{"compound": "wurtzite AlN", "space_group": "P63mc", "system": "Y on Al's site next to Y on Al's site, charge -1, spin 1/2, about Cs symmetry, nucleus: Al with 4 N at 1.82 to 1.91 Å, 3.13 Å from the atom with the most spin, mean of 2 alike", "method": "HSE06", "remark": "the isotropic part lacks core polarization", "isotropic ²⁷Al hyperfine coupling a [MHz]": 21.9, "axial ²⁷Al hyperfine coupling b (A∥ = a + 2b) [MHz]": 0.92}
{"compound": "monoclinic HfO2", "space_group": "P21/c", "system": "Lu on Hf's site next to Ta on Hf's site, in its lowest form at each charge", "method": "HSE06", "remark": "the supercell may bias an open shell's anisotropy; not checked against measurements", "slope of the formation energy with tensile biaxial strain in the (001) plane (charge -1, Fermi level at the valence band top) [meV/%]": -86, "slope of the formation energy with tensile strain under uniaxial stress along [100] (charge -1, Fermi level at the valence band top) [meV/%]": -62}
{"compound": "Ga-N bond breaking by acid hydrolysis (H3O⁺, aqueous) in the GaF2(H2O)-NHGa(OH)2(H2O) cluster model of GaN", "system": "3 extra explicit H2O, [etchant] = 1 M, hydrolysis pathway", "method": "ωB97M-V/SMD//B3LYP-D4", "remark": "this method missed its lab check; includes the metal's uptake of water; the metal may hold too few waters; forms with a further bridge, which can be much lower, were left out", "Gibbs energy of the reactant complex relative to the separated reactants (25 °C) [kJ/mol]": -30.9, "Gibbs energy of the transition state relative to the separated reactants (Ga-N breaks and H transfer, 25 °C) [kJ/mol]": 48.9, "Gibbs energy of the product complex relative to the separated reactants (25 °C) [kJ/mol]": -52.1}
{"compound": "bare Si(001) slab with the (2×1) reconstruction", "system": "band of the antisymmetric N-H stretch of NH2 bonded to Ge (one mode per cell) at the reacting site after the step NH3(g) → NH2* + H* (at neighbouring atoms of two dimers in one row (bare Ge and bare Ge)), A_cell = 2.4 nm²", "method": "PBEsol", "remark": "the product may have lower forms", "mean length of the stretching bonds [Å]": 1.025}
{"compound": "GaP", "system": "Si–N complex (Si(Ga)–N(P)), charge 0, spin 1/2, about Cs symmetry, nucleus: N with 1 Si at 1.83 Å and 3 Ga at 2.12 to 2.14 Å, part of the defect, 1.83 Å from the atom with the most spin", "method": "r2SCAN on HSE06 geometries", "remark": "probably depends on the cell's size; in a test radical the isotropic part was over 25% off the all-electron value", "isotropic ¹⁴N hyperfine coupling a [MHz]": 199, "axial ¹⁴N hyperfine coupling b (A∥ = a + 2b) [MHz]": 0.32}
{"compound": "GaN", "system": "Ca–As complex (Ca(Ga)–As(N)), charge 0, spin 1/2, about C3v symmetry, nucleus: Ga with 4 N at 1.92 to 2.02 Å, 5.06 Å from the atom with the most spin, mean of 3 alike", "method": "DD-PBE0 on HSE06 geometries", "quadrupole coupling eQVzz/h of ⁶⁹Ga [MHz]": 16.0, "net spin on the atom (in its Voronoi cell) [electrons]": 0.001}
{"compound": "NH2NH/Ru(0001) (methylcyclopentadienyl precoverage 1.9 nm⁻²)", "system": "lateral cell area: 1.59 nm²", "method": "rev-vdW-DF2", "remark": "this method missed its lab check on clean surfaces; the clean surface's cell may differ in width", "change in adsorption energy from the clean surface (positive if weaker) [eV]": 0.40}
{"compound": "individual Ru adatom at the Ag(111) B-step with triangular microfacets", "method": "transition-state theory on PBEsol with r2SCAN+rVV10's prefactor", "remark": "the same calculation in r2SCAN+rVV10 missed its lab check on barriers; the adatom is metastable, as it's lower once it enters or rearranges the surface; only a scale, as the barrier is under 3 kT", "rate per path of hopping on the terrace (25 °C) [s⁻¹]": 5.6e+11, "rate per path of hopping on the terrace (100 °C) [s⁻¹]": 6.9e+11, "rate per path of hopping on the terrace (250 °C) [s⁻¹]": 8.9e+11, "rate per path of hopping on the terrace (400 °C) [s⁻¹]": 1e+12}
{"compound": "reaction Al(N(CH3)2)2Cl* → Al(N(CH3)2)Cl* + N(CH3)2* on Al-terminated D023-ZrAl3(110)", "method": "harmonic transition-state theory on optB88-vdW//rev-vdW-DF2", "remark": "the same calculation in rev-vdW-DF2 missed its lab check on barriers", "log10 of the forward rate constant in s⁻¹ (200 °C)": 6.1, "log10 of the forward rate constant in s⁻¹ (300 °C)": 7.4, "log10 of the forward rate constant in s⁻¹ (400 °C)": 8.3, "log10 of the backward rate constant in s⁻¹ (300 °C, per site at unit coverages)": 4.2, "log10 of the reaction probability per collision from the gas (300 °C)": 0.0}
{"compound": "amorphous In-Ga-Zn oxide (In:Ga:Zn = 2:1:2)", "system": "O atom (bonded to 1 In and 3 Zn; 2.53 Å from the defect) at interstitial H (charge -1; as a hydroxyl; nearest metals Zn at 2.4 Å, In at 2.5 Å, Zn at 2.7 Å, In at 2.9 Å and In at 3.0 Å)", "method": "HSE06 on r2SCAN geometries", "remark": "such values missed their lab check; a learned potential made the glass; it may ionize in a larger cell; metals trap two of the electrons, and in HSE06 such forms are almost never as stable as charge +1", "quadrupole coupling C_Q of ¹⁷O [MHz]": -3.35}
{"compound": "orthorhombic Hf0.5Zr0.5O2(100) on amorphous SiO2", "system": "Zr atom (bonded to 6 O at 2.09 to 2.29 Å; 2.1 Å from the defect's centre; 4.1 Å into the orthorhombic Hf0.5Zr0.5O2 from the interface) at an O vacancy (charge 0; 3.0 Å into the orthorhombic Hf0.5Zr0.5O2 from the interface) in a stack", "method": "r2SCAN ΔSCF on HSE06 geometries", "remark": "atoms' shifts narrowly missed their lab check; one small model of the interface; the alloy is an ordered stand-in", "core-level Zr 3d binding-energy shift (relative to the mean line inside the orthorhombic Hf0.5Zr0.5O2 without the defect) [eV]": -0.55}
{"compound": "CdMg3Te4", "space_group": "P-43m", "system": "B dopant on a Te site (B(Te)), chemically ordered alloy", "method": "HSE06", "remark": "spin-orbit coupling matters here, and is left out; a lower state may be missing; a charge may not be stable; an unsure finite-size correction; the host's gap may be too narrow", "transition level above valence band (+5/+4) [eV]": 0.01, "transition level below conduction band (+5/+4) [eV]": 2.74}
{"compound": "AlSb", "space_group": "F-43m", "system": "recoil event initiated on the aluminum sublattice, individual trajectory, 144-atom cell, T = 0 K, struck atom bound to 4 Sb atoms and given 14.3 eV of kinetic energy, directed about 3° from [100] and 53° from the direction of a bonding partner, Sb atom 4.7 Å forward along the recoil axis at a lateral offset of 2.0 Å", "method": "PBEsol on r2SCAN geometries", "remark": "not checked against measurements", "potential energy over the perfect crystal's (at the trajectory's highest frame) [eV]": 10.05}
{"compound": "4H-CSi", "space_group": "P63mc", "system": "Sc–Cl complex (Sc(Si)–Cl(C)), 4H host, C-sublattice h site and Si-sublattice k site, -1 charge state, spin-1/2, near-C1 symmetry", "method": "HSE06", "net spin on all the C atoms [electrons]": 0.27, "net spin on all the Cl atoms [electrons]": 0.03, "net spin on all the Sc atoms [electrons]": 0.01, "net spin on all the Si atoms [electrons]": 0.70}
{"compound": "GaSb", "system": "H–vacancy complex (H(i)–Vac(Sb)), charge +2, C3v symmetry, local vibrational mode: the 2nd highest of 2, a bend or wag of H across its bond to Ga, 2-fold degenerate", "method": "RPBE at r2SCAN's lattice", "harmonic wavenumber (64-site cell, one k-point) [cm-1]": 437}
{"compound": "alpha-Al2O3", "system": "Ni dopant on an Al site (Ni(Al)), charge -1, spin 1, about C3 symmetry, nucleus: Al with 6 O at 1.83 to 2.01 Å, 2.76 Å from the atom with the most spin, mean of 3 alike", "method": "DD-PBE0 on HSE06 geometries", "quadrupole coupling eQVzz/h of ²⁷Al [MHz]": 1.73, "net spin on the atom (in its Voronoi cell) [electrons]": -0.001}
{"compound": "Mo on the Al site at the coincidence interface between RuAl(110) and O-terminated α-quartz SiO2(0001)", "system": "one solute per 1.26 nm² of interface, lattice-matched at 10:6 surface cells with a 0° twist, mismatch strain of 1.1% and -1% taken up by SiO2", "method": "PBEsol", "remark": "the same calculation in r2SCAN missed its lab check; an idealized interface, with no sites tried inside the SiO2; the partner has distorted; the interface was relaxed in a higher electronic state; the conductor would break within itself first; the fracture surfaces are metastable; the bare oxygen-rich face may have a lower form", "Rice-Wang change in the work of separation per solute atom (negative if embrittling) (solute on the RuAl fracture surface) [eV]": 0.04}
{"compound": "lone Au adatom on 1.5% biaxially compressed Al(111)", "method": "transition-state theory on r2SCAN+rVV10", "remark": "not checked against measurements; only a scale, as the barrier is under 3 kT", "rate per path of hopping in the easiest direction (250 °C) [s⁻¹]": 8e+10, "rate per path of hopping in the easiest direction (400 °C) [s⁻¹]": 1.5e+11}
{"compound": "aqueous conversion of [NiCl4(H2O)2]⁻ (octahedral, doublet) to [NiCl4]⁻ (tetrahedral, quartet)", "system": "stoichiometry completed with H₂O(l)", "method": "ωB97M-V/SMD//B3LYP-D4 with 12 explicit outer waters and a learned potential's vibrations", "remark": "not checked against measurements; unsure by about 10 kJ/mol", "standard Gibbs energy change at 25 °C [kJ/mol]": 41.0}
{"compound": "aqueous-phase scission of the indium–nitrogen bond in InCl2(H2O)-NHIn(OH)2(H2O) (a molecular model for InN) by HCl", "system": "via initial addition of the incoming ligand to the metal, 1 M etchant as a preformed complex, 3 added explicit waters", "method": "PBE0-D3(BJ)/SMD//B3LYP-D4", "remark": "this method missed its lab check; the metal has fewer neighbors than in many solids, so may react far more easily than its film; the metal may hold too few waters; ωB97M-V's barriers on metals are below measured ones; forms with a further bridge, which can be much lower, were left out", "Gibbs energy barrier at 25 °C (largest rise from the reactants or any minimum reached first) [kJ/mol]": 60.6, "log10 of the Eyring rate per bond in s⁻¹ (25 °C, 1 mol/L of preassociated etchant)": 2.2}
{"compound": "substitutional fluorine impurity (F_O) in amorphous In2O3", "method": "r2SCAN", "remark": "a learned potential made the glass; not checked against measurements; the sites that gave a value needn't be typical; some of the neutral vacancies are shallow in r2SCAN, and may ionise in a larger cell", "standard deviation over sites of the Fermi level, counted upwards from the conduction band minimum, at which the ion takes two electrons and parts into a neutral O vacancy and a distant ion (charge +1) [eV]": 0.21}
{"compound": "amorphous In-Ga-Zn-O (In:Ga:Zn = 3:1:1)", "system": "O atom (bonded to 1 In and 2 Ga at 1.96 to 2.11 Å), quenched sample no. 8, free of defects", "method": "LAK on r2SCAN geometries", "remark": "such values missed their lab check; a learned potential made the glass", "quadrupole coupling C_Q of ¹⁷O [MHz]": 4.28}
{"compound": "dissociation step *Hf(NH)F2 → *HfF2 + *NH on the (100) facet of HfN terminated by both Hf and N", "method": "RPBE//rev-vdW-DF2", "remark": "this method puts whole depositions too far uphill", "reaction energy (each species adsorbed separately) [eV]": 1.47}
{"compound": "substitutional C on the Si site near the interface of nitrided SiO2 on 4H-SiC(11-20)", "system": "2.3 Å into 4H-SiC from interface 1, site bonded to 3 C + 1 N", "method": "HISS", "remark": "one site in one model; shallow levels aren't counted", "stable charge with the Fermi level at the VBM of 4H-SiC [e]": 1, "stable charge with the Fermi level at the CBM of 4H-SiC [e]": 0.00}